Calculated properties

LDA gives wurtzite GaN with Gd on 25% of the cation sites (stress-free, one quasi-random Ga36Gd12N48 cell, single domain) (remark: not checked against measurements) an e33 piezoelectric coefficient of 1.53 C/m2, an e31 piezoelectric coefficient of -0.65 C/m2, an e15 piezoelectric coefficient of -0.36 C/m2 and an e31,f of -1.36 C/m2.
PBEsol predicts that ferroelectric Pca21-phase ZrO2 with uncompensated V_O (4.69% of O sites) (fully relaxed (zero stress), Zr32O61 supercell, single ferroelectric domain, Voigt axes 1 ∥ long lattice vector and 3 ∥ P counted from fluorite) (remark: not checked against measurements) has an e33 piezoelectric coefficient of -2.12 C/m2, an e31 piezoelectric coefficient of -1.28 C/m2, an e32 piezoelectric coefficient of -1.69 C/m2, an e15 piezoelectric coefficient of -0.22 C/m2 and an e24 piezoelectric coefficient of 0.74 C/m2.
PBEsol predicts that vacancy-compensated Sc-doped Pca2₁ ZrO2, Sc on 6.25% of cation sites and vacancies on 1.56% of O sites (coherently strained (001) film, -1% biaxial, disorder represented by one Zr30Sc2O63 quasirandom cell, single ferroelectric domain, 1-axis long, 3-axis parallel to the fluorite-referenced polarization) (remark: not checked against measurements) has an e33 piezoelectric coefficient of -1.04 C/m2, an e31 piezoelectric coefficient of -0.83 C/m2, an e32 piezoelectric coefficient of -1.64 C/m2, an e15 piezoelectric coefficient of -0.10 C/m2 and an e24 piezoelectric coefficient of 0.83 C/m2.
LDA predicts that wurtzite AlN with Zn on 16.7% of the cation sites and Ti on 16.7% of the cation sites ((0001) film at +3% biaxial strain, one quasi-random Al32Zn8Ti8N48 cell, single domain) (remark: not checked against measurements) has an e33 piezoelectric coefficient of 2.99 C/m2, an e31 piezoelectric coefficient of -0.44 C/m2, an e15 piezoelectric coefficient of -0.11 C/m2 and an e31,f of -2.41 C/m2.
r²SCAN gives vacancy-compensated Mg-doped Pca2₁ HfO2, Mg on 3.12% of cation sites and vacancies on 1.56% of O sites (coherently strained (001) film, +1% biaxial, disorder represented by one Hf31MgO63 quasirandom cell, single ferroelectric domain, 1-axis long, 3-axis parallel to the fluorite-referenced polarization) (remark: not checked against measurements) an e33 piezoelectric coefficient of -1.51 C/m2, an e31 piezoelectric coefficient of -2.40 C/m2, an e32 piezoelectric coefficient of -1.59 C/m2, an e15 piezoelectric coefficient of -0.45 C/m2 and an e24 piezoelectric coefficient of 0.49 C/m2.
HSE06 predicts that strontium-doped wurtzite ZnO (25% of cation sites) (cell and ions relaxed to zero stress, one Zn36Sr12O48 SQS cell, single ferroelectric domain) (remark: not checked against measurements) has an e33 piezoelectric coefficient of 1.31 C/m2, an e31 piezoelectric coefficient of -0.63 C/m2, an e15 piezoelectric coefficient of -0.47 C/m2 and an e31,f of -1.39 C/m2.
LDA predicts that wurtzite GaN with Y on 8.33% of the cation sites (stress-free, one quasi-random Ga44Y4N48 cell, single domain) (remark: not checked against measurements) has an e33 piezoelectric coefficient of 1.18 C/m2, an e31 piezoelectric coefficient of -0.54 C/m2, an e15 piezoelectric coefficient of -0.33 C/m2 and an e31,f of -0.94 C/m2.
LDA gives lutetium-doped wurtzite GaN (8.33% of cation sites) ((0001)-oriented film at +2% biaxial strain, single Ga44Lu4N48 special quasirandom structure, monodomain) (remark: not checked against measurements) an e33 piezoelectric coefficient of 1.42 C/m2, an e31 piezoelectric coefficient of -0.35 C/m2, an e15 piezoelectric coefficient of -0.20 C/m2 and an e31,f of -0.83 C/m2.
LDA gives polar orthorhombic (Pca21) HfO2 with Sr on 3.12% of the cation sites and compensating vacancies on 1.56% of the O sites ((001) film at +2% biaxial strain, one quasi-random Hf31SrO63 cell, single domain, axis 1 the long one and 3 along the polarization as counted from fluorite) (remark: not checked against measurements) an e33 piezoelectric coefficient of -2.00 C/m2, an e31 piezoelectric coefficient of -2.19 C/m2, an e32 piezoelectric coefficient of -1.70 C/m2, an e15 piezoelectric coefficient of -0.44 C/m2 and an e24 piezoelectric coefficient of 0.47 C/m2.
LDA predicts that Be-Zr co-doped wurtzite AlN with 12.5% Be and 12.5% Zr on the cation sites (cell and ions relaxed to zero stress, one Al36Be6Zr6N48 SQS cell, single ferroelectric domain) (remark: not checked against measurements; linear only in small strains; functionals disagree widely) has an e33 piezoelectric coefficient of 2.49 C/m2.
PBEsol predicts that Pca2_1 HfO2:Sn with 6.25% Sn on the cation sublattice and 1.56% uncompensated O vacancies on the O sublattice (zero stress, single Hf30Sn2O63 SQS, single domain, axis 1 ∥ long axis, axis 3 ∥ P (fluorite reference)) (remark: not checked against measurements) has an e33 piezoelectric coefficient of -1.31 C/m2, an e31 piezoelectric coefficient of -1.80 C/m2, an e32 piezoelectric coefficient of -1.54 C/m2, an e15 piezoelectric coefficient of -0.28 C/m2 and an e24 piezoelectric coefficient of 0.63 C/m2.
r²SCAN predicts that Mg-Si co-doped wurtzite AlN with 16.7% Mg and 16.7% Si on the cation sites ((0001)-oriented film at +3% biaxial strain, single Al32Mg8Si8N48 special quasirandom structure, monodomain) (remark: not checked against measurements) has an e33 piezoelectric coefficient of 2.02 C/m2, an e31 piezoelectric coefficient of -0.38 C/m2, an e15 piezoelectric coefficient of -0.08 C/m2 and an e31,f of -1.15 C/m2.
PBEsol predicts that polar orthorhombic (Pca21) ZrO2 with Y on 6.25% of the cation sites, Ga on 6.25% of the cation sites and compensating vacancies on 3.12% of the O sites (stress-free, one quasi-random Zr28Y2Ga2O62 cell, single domain, axis 1 the long one and 3 along the polarization as counted from fluorite) (remark: not checked against measurements; functionals disagree widely) has an e33 piezoelectric coefficient of -1.61 C/m2.
r2SCAN+rVV10 gives polar orthorhombic (Pca21) HfO2 with Ba on 3.12% of the cation sites and compensating vacancies on 1.56% of the O sites ((001) film at -1% biaxial strain, one quasi-random Hf31BaO63 cell, single domain, axis 1 the long one and 3 along the polarization as counted from fluorite) (remark: not checked against measurements) an e33 piezoelectric coefficient of -1.15 C/m2, an e31 piezoelectric coefficient of -1.19 C/m2, an e32 piezoelectric coefficient of -1.58 C/m2, an e15 piezoelectric coefficient of -0.14 C/m2 and an e24 piezoelectric coefficient of 0.62 C/m2.
r²SCAN predicts that wurtzite Al0.75Sc0.25N with Ga on 8.33% of the cation sites ((0001) film at -1% biaxial strain, one quasi-random Al32Sc12Ga4N48 cell, single domain) (remark: not checked against measurements) has an e33 piezoelectric coefficient of 1.76 C/m2, an e31 piezoelectric coefficient of -0.70 C/m2, an e15 piezoelectric coefficient of -0.33 C/m2 and an e31,f of -1.50 C/m2.
PBEsol gives Pca2₁ ZrO2 with 6.25% Ti on the cation sites (coherently strained (001) film, +1% biaxial, disorder represented by one Zr30Ti2O64 quasirandom cell, single ferroelectric domain, 1-axis long, 3-axis parallel to the fluorite-referenced polarization) (remark: not checked against measurements) an e33 piezoelectric coefficient of -2.15 C/m2, an e31 piezoelectric coefficient of -3.05 C/m2, an e32 piezoelectric coefficient of -2.39 C/m2, an e15 piezoelectric coefficient of -0.56 C/m2 and an e24 piezoelectric coefficient of 0.66 C/m2.